Simulation summary

r²SCAN predicts that Nb2PtC in P63/mmc has a bulk elastic modulus of 244 GPa. r2SCAN+rVV10 gives InNaGeSe4 in No. 82 a bulk elastic modulus of 23 GPa. r²SCAN gives ZrScP2 in No. 141 a bulk elastic modulus of 123 GPa. r²SCAN gives Mo2SrSi2C in No. 123 a bulk elastic modulus of 150 GPa. r2SCAN+D4 predicts that AlSi2Te in No. 164 has a bulk elastic modulus of 37 GPa. r2SCAN+rVV10 gives Cr2Rb6Se7 in No. 5 a bulk elastic modulus of 18 GPa. r2SCAN+rVV10 predicts that AlLi3Cs4As2Te2 in No. 49 has a bulk elastic modulus of 21 GPa. r²SCAN predicts that Zr21Lu6C26 in No. 107 has a bulk elastic modulus of 201 GPa. r²SCAN predicts that Mg12Sc3Si in No. 11 has a bulk elastic modulus of 45 GPa. GGA-PBEsol predicts that WTaCN in No. 25 has a bulk elastic modulus of 383 GPa. r2SCAN+rVV10 predicts that BiTi2 in No. 139 (spin-unpolarized) has a bulk elastic modulus of 93 GPa. r²SCAN predicts that Al2IrCo in No. 225 has a bulk elastic modulus of 203 GPa.